Within N12-SX, ordered CaPb2TeSe1.5S0.5 (Pmmm) (remark: doubtful: it includes the strain energy of another functional's geometry) is found to have an energy of mixing from Ca2Pb4Te3Se3 and Ca2Pb4Se3S3 in the Pmmm structure of 2.992 meV/atom.
Within r²SCAN-L, Ca2Pb4TeSe3S2 (Pmm2) (remark: doubtful: it includes the strain energy of another functional's geometry) is found to have an energy of mixing from Ca2Pb4Te3Se3 and Ca2Pb4Se3S3 in the Pmmm structure of 1.306 meV/atom.